Calculated properties

| Formula | Symmetry | Case | Functional | Electron effective mass [m_0] |
|---|---|---|---|---|
| hexagonal tungsten telluride | P-6m2 | isolated sheet, 1-layer slab | r²SCAN | 0.30 |